First-principles data

1. ordered Mg0.25Hg0.75S [P-43m], F at an interstitial site: the study of a defect in DD-RSH-CAM (with r2SCAN+rVV10's lattice and size correction) defect's donor level by DD-RSH-CAM, below the conduction-band bottom 0.98 eV, defect's acceptor level by DD-RSH-CAM, above the valence-band top 0.72 eV, defect's deepest level by DD-RSH-CAM, from the nearer band edge 0.72 eV
2. La10Sb3Te3 [P-62m]: r2SCAN+rVV10 shear modulus 31 GPa, Young's modulus 79 GPa
3. spinel MgGa2O4 [Fd-3m]: DFT (r2SCAN) volume 10 Å³ per atom
4. Ca2ZrTiGe2O10 [P-1]: DD-r2SCANH with spin-orbit coupling calculated band gap 6.1 eV
5. Rh8TlK7Rb16Cl48 [P-3m1]: HSEsol volume 32 Å³ per atom
6. NbCd7Sn8Sb8As8 [P1]: r2SCAN+rVV10 largest atomic moment 1.15 μB, magnetisation 0.00 T, size of the spin polarisation at Fermi level 0.00 %, lead of parallel spins over the best other order -18 meV per magnetic atom
7. Ti15AlO32 [P-4m2]: r2SCANh density 3.88 g/cm³, energy above competing phases 40 meV/atom
8. Zn22Ni3 [C2/m]: DFT (r2SCAN) volume 14 Å³ per atom
9. BiAsTe3 [Pnma]: r2SCAN+D4 net magnetic moment 0.0 μB per atom
10. TcRu [P-6m2], (0001) surface: learned potential, on a structure that it relaxed and DFT didn't adsorption energy of CO by a learned potential, on a structure that it relaxed and DFT didn't -1.55 eV
11. V16SbSe15 [Cm]: DFT (r2SCAN) formation energy -1.0 eV per atom
12. PdMn5S8 [F-43m]: DFT (r2SCAN) formation energy -0.8 eV per atom
13. FeLaGe3 [I4mm], (100) slab: DFT (r2SCAN) work function 3.7 eV
14. PrCrF6 [Fm-3m]: r2SCAN+U volume 19 Å³ per atom
15. silver indium sulfide (AgInS2) [Pna21], Cu-on-In substitution: the study of a defect (r2SCAN, against HSE06's band edges, with one trapped carrier's self-interaction removed) defect's formation energy in mid-gap, under the growth that favours it 0.84 eV
16. AlRbI3 [P21/c], (011) slab: r2SCAN+rVV10 surface energy 0.1 J/m²